Os(0001) in contact with ZnO(101̄0) by r²SCAN+rVV10 → interfacial separation 2.20 Å
Ag(001) in contact with quartz-type GeO₂(0001) by r²SCAN+rVV10 → interfacial separation 2.68 Å
Ag(001) in contact with BeAl₂O₄(100) by r²SCAN+rVV10 → interfacial separation 2.02 Å
Rh(111) in contact with YF₃(001) by r²SCAN+rVV10 → interfacial separation 2.23 Å
Os(0001) in contact with LaAlO₃(112̄0) by r²SCAN+rVV10 → interfacial separation 1.99 Å
CuPd(110) in contact with ZrSiO₄(100) by r²SCAN+rVV10 → interfacial separation 1.83 Å
Ba(110) in contact with Hf-terminated SrHfO₃(101) by r²SCAN+rVV10 → interfacial separation 1.98 Å
Sb(0001) in contact with La-terminated La₂SiO₅(010) by r²SCAN+rVV10 → interfacial separation 2.51 Å
Pd(111) on MgO(110) (rock salt structure) by r²SCAN+rVV10 → interfacial separation 2.18 Å
RuAl(110) on Al2O3(0001) (corundum structure) by r²SCAN+rVV10 → interfacial separation 2.02 Å
Au(001) in contact with SrF₂(111) by r²SCAN+rVV10 → interfacial separation 2.68 Å
In(101) on TiO2(110) (rutile structure) by r²SCAN+rVV10 → interfacial separation 2.10 Å
Bi(0001) in contact with Mg-terminated KMgF₃(001) by r²SCAN+rVV10 → interfacial separation 3.34 Å
Cd(0001) on MgF2(110) (rutile structure) by r²SCAN+rVV10 → interfacial separation 2.51 Å
Au(001) in contact with ZrO2-terminated BaZrO₃(001) by r²SCAN+rVV10 → interfacial separation 2.46 Å
W(110) in contact with rock salt-type TaN(110) by r²SCAN+rVV10 → interfacial separation 2.02 Å